Formula & Space group & Functional & Result & measured \\
\hline
Ga4Al2O9 & P-3c1, trigonal & Boltzmann equation in r²SCAN & share of the lattice thermal conductivity that is tunnelling between modes at 300 K by the Boltzmann equation in r2SCAN 5.98 %; ratio of the best direction's lattice thermal conductivity to the worst's at 300 K by the Boltzmann equation in r2SCAN 1.32; lattice thermal conductivity in its worst direction at 300 K by the Boltzmann equation in r2SCAN 11.34 W/(m K); mean width of the phonons, as a share of their frequency, at 300 K by the Boltzmann equation in r2SCAN 1.55 %; mean lattice thermal conductivity in r2SCAN at 300 K 12.5 W/(m K) & - \\
NdBiO3 & R3c, rhombohedral & Boltzmann equation in r²SCAN & share of the lattice thermal conductivity that is tunnelling between modes at 300 K by the Boltzmann equation in r2SCAN 11.00 %; ratio of the best direction's lattice thermal conductivity to the worst's at 300 K by the Boltzmann equation in r2SCAN 1.25; lattice thermal conductivity in its worst direction at 300 K by the Boltzmann equation in r2SCAN 2.68 W/(m K); mean width of the phonons, as a share of their frequency, at 300 K by the Boltzmann equation in r2SCAN 3.80 %; mean lattice thermal conductivity in r2SCAN at 300 K 3.12 W/(m K) & - \\
MgHgZn2Se4 & I-42m, tetragonal & Boltzmann equation in r²SCAN & share of the lattice thermal conductivity that is tunnelling between modes at 300 K by the Boltzmann equation in r2SCAN 4.00 %; ratio of the best direction's lattice thermal conductivity to the worst's at 300 K by the Boltzmann equation in r2SCAN 1.22; lattice thermal conductivity in its worst direction at 300 K by the Boltzmann equation in r2SCAN 2.34 W/(m K); mean width of the phonons, as a share of their frequency, at 300 K by the Boltzmann equation in r2SCAN 2.20 %; mean lattice thermal conductivity in r2SCAN at 300 K 2.7 W/(m K) & - \\
ferroelectric lithium metaniobate & R3c, rhombohedral & Boltzmann equation in r²SCAN & share of the lattice thermal conductivity that is tunnelling between modes at 300 K by the Boltzmann equation in r2SCAN 10.31 %; ratio of the best direction's lattice thermal conductivity to the worst's at 300 K by the Boltzmann equation in r2SCAN 1.36; lattice thermal conductivity in its worst direction at 300 K by the Boltzmann equation in r2SCAN 4.08 W/(m K); mean width of the phonons, as a share of their frequency, at 300 K by the Boltzmann equation in r2SCAN 3.03 %; mean lattice thermal conductivity in r2SCAN at 300 K 4.56 W/(m K) & thermal conductivity = 4.2 W/(m K) (trigonal, 298 K) \\
spinel zinc indate & Fd-3m, cubic & Boltzmann equation in r²SCAN & share of the lattice thermal conductivity that is tunnelling between modes at 300 K by the Boltzmann equation in r2SCAN 2.38 %; ratio of the best direction's lattice thermal conductivity to the worst's at 300 K by the Boltzmann equation in r2SCAN 1.00; lattice thermal conductivity in its worst direction at 300 K by the Boltzmann equation in r2SCAN 18.20 W/(m K); mean width of the phonons, as a share of their frequency, in r2SCAN at 300 K 1.5 %; mean lattice thermal conductivity in r2SCAN at 300 K 18.2 W/(m K) & - \\
double perovskite Ba2ScNbO6 & Fm-3m & Boltzmann equation in r²SCAN & share of the lattice thermal conductivity that is tunnelling between modes at 300 K by the Boltzmann equation in r2SCAN 7.22 %; ratio of the best direction's lattice thermal conductivity to the worst's at 300 K by the Boltzmann equation in r2SCAN 1.00; lattice thermal conductivity in its worst direction at 300 K by the Boltzmann equation in r2SCAN 6.96 W/(m K); mean width of the phonons, as a share of their frequency, at 300 K by the Boltzmann equation in r2SCAN 2.23 %; mean lattice thermal conductivity in r2SCAN at 300 K 7 W/(m K) & - \\
Cd2GeSiAs4 & I-4, tetragonal & Boltzmann equation in r²SCAN+rVV10 & share of the lattice thermal conductivity that is tunnelling between modes at 300 K by the Boltzmann equation in r2SCAN 1.11 %; ratio of the best direction's lattice thermal conductivity to the worst's at 300 K by the Boltzmann equation in r2SCAN 1.12; lattice thermal conductivity in its worst direction at 300 K by the Boltzmann equation in r2SCAN 6.37 W/(m K); mean width of the phonons, as a share of their frequency, at 300 K by the Boltzmann equation in r2SCAN 1.18 %; mean lattice thermal conductivity at 300 K by the Boltzmann equation in r2SCAN 6.86 W/(m K) & - \\
Mg3ZnTe4 & P-43m & Boltzmann equation in r²SCAN+rVV10 & share of the lattice thermal conductivity that is tunnelling between modes at 300 K by the Boltzmann equation in r2SCAN 1.48 %; ratio of the best direction's lattice thermal conductivity to the worst's at 300 K by the Boltzmann equation in r2SCAN 1.00; lattice thermal conductivity in its worst direction at 300 K by the Boltzmann equation in r2SCAN 11.02 W/(m K); mean width of the phonons, as a share of their frequency, at 300 K by the Boltzmann equation in r2SCAN 0.98 %; mean lattice thermal conductivity at 300 K by the Boltzmann equation in r2SCAN 11.02 W/(m K) & - \\
K2ZnSnTe4 & I-42m, tetragonal & Boltzmann equation in r²SCAN+rVV10 & share of the lattice thermal conductivity that is tunnelling between modes at 300 K by the Boltzmann equation in r2SCAN 4.40 %; ratio of the best direction's lattice thermal conductivity to the worst's at 300 K by the Boltzmann equation in r2SCAN 2.51; lattice thermal conductivity in its worst direction at 300 K by the Boltzmann equation in r2SCAN 1.02 W/(m K); mean width of the phonons, as a share of their frequency, at 300 K by the Boltzmann equation in r2SCAN 2.25 %; mean lattice thermal conductivity at 300 K by the Boltzmann equation in r2SCAN 1.54 W/(m K) & - \\
BaZn2Si2O7 & Cmcm & Boltzmann equation in r²SCAN & share of the lattice thermal conductivity that is tunnelling between modes at 300 K by the Boltzmann equation in r2SCAN 11.00 %; ratio of the best direction's lattice thermal conductivity to the worst's at 300 K by the Boltzmann equation in r2SCAN 1.71; lattice thermal conductivity in its worst direction at 300 K by the Boltzmann equation in r2SCAN 1.98 W/(m K); mean width of the phonons, as a share of their frequency, in r2SCAN at 300 K 2.3 %; mean lattice thermal conductivity in r2SCAN at 300 K 2.76 W/(m K) & - \\
Ag2MgGeTe4 & I-42m & Boltzmann equation in r²SCAN & share of the lattice thermal conductivity that is tunnelling between modes at 300 K by the Boltzmann equation in r2SCAN 8.66 %; ratio of the best direction's lattice thermal conductivity to the worst's at 300 K by the Boltzmann equation in r2SCAN 1.41; lattice thermal conductivity in its worst direction at 300 K by the Boltzmann equation in r2SCAN 0.88 W/(m K); mean width of the phonons, as a share of their frequency, at 300 K by the Boltzmann equation in r2SCAN 4.30 %; mean lattice thermal conductivity in r2SCAN at 300 K 1.1 W/(m K) & - \\
Ba3MoN4 & Pbca, orthorhombic & Boltzmann equation in r²SCAN & share of the lattice thermal conductivity that is tunnelling between modes at 300 K by the Boltzmann equation in r2SCAN 23.65 %; mean width of the phonons, as a share of their frequency, at 300 K by the Boltzmann equation in r2SCAN 2.84 % & - \\